Q: What does LDA (VWN) give for LuCoPO (P4/nmm, no. 129)?
A: The net magnetic moment is 0.1 μB/atom.

Task: estimate the MACE-MPA-0 (machine-learned potential) result for Ba2TiTaO6 (P4/mmm).
Answer: bulk modulus 148 GPa

Q: What does PBEsol+D3(BJ) give for BaBeAsH (P3m1)?
A: The hole mass (harmonic mean over directions) is 1.835 m_e.

Q: What does DFT-PBEsol give for the Ta-W-Mo compound TaWMo3 (I4mm, no. 107)?
A: The volume is 16 Å³/atom.